First-principles data

tetragonal Rb4IrO4 (I4/m), neutral O interstitial, supercell size: 36 atoms | HSEsol (remark: not the ground state) | calculated largest spacing between adjacent energy levels near the Fermi level: 1.692 eV | calculated energy gap between occupied and unoccupied states: 1.692 eV | total spin magnetic moment of the cell: 12 μ_B | largest on-site spin moment: 1.444 μ_B
tetragonal YCoAl5 (P4/mmm), neutral Y vacancy defect, supercell size: 28 atoms | HSE | mean density of states in a window of roughly ±0.4 eV centred on EF: 0.282 states/eV per atom
2H-tantalum diselenide, Ca on the Ta site, substituted fraction x = 1/8 | DFT-LDA | mean density of states in a window of roughly ±0.4 eV centred on EF: 0.620 states/eV per atom
Al4N2PAs (P3m1), Se substituting for As, 1 in 4 | r2SCAN+SOC | substitution energy: -0.01 eV
tetragonal Y4Cd2MgZnAs4O4 (I-42m) | SevenNet-0 (machine-learned potential) | volume per atom: 18.9 Å^3/atom
trigonal SrYZn2Ga2(11-20) surface (P-3m1), thickness t = 6.7 Å | r²SCAN | E_vac − EF: 3.90 eV
rhombohedral Na3MoO3F3 (R3), neutral Na vacancy defect (site 3 of 3), supercell size: 30 atoms | DD-r2SCANH (remark: doubtful: the result may owe much to the strain of another method's geometry) | calculated largest spacing between adjacent energy levels near the Fermi level: 3.006 eV | calculated energy gap between occupied and unoccupied states: 2.093 eV
orthorhombic RaSr3S4 (Cmmm) | HSE | enthalpy of formation: -2.25 eV per atom
scheelite-type potassium perruthenate | HSE (remark: doubtful: it includes the strain energy of another functional's geometry) | enthalpy of formation: -1.01 eV per atom
rhombohedral In3Te4 (R-3m), Mg on the In site (site 2 of 2), substituted fraction x = 1/12 | r²SCAN (remark: doubtful: it includes the strain energy of another functional's geometry) | substitution energy: -0.86 eV
cubic zirconium vanadate (ZrV2O7) (Pa-3), Sb on the Zr site, substituted fraction x = 1/4 | r²SCAN | substitution energy: 7.73 eV
tetragonal Y2Rh3GaGe4 (P-4m2), Pb on the Ga site, substituted fraction x = 1/4 | r²SCAN | substitution energy: 1.45 eV